Computed values

compound & space group & functional & calculated band gap [eV] \\
\hline
Mg$_2$In$_2$O$_5$ & No. 55 & HSE06 & 3.2 \\